{"formula": "Cs2Sc2HfSe6", "sg": "C2/m", "xc": "DFT-HSE06", "calculated least direct gap [eV]": 2.79, "calculated band gap with spin-orbit coupling [eV]": 1.83, "calculated least direct gap with spin-orbit coupling [eV]": 2.63}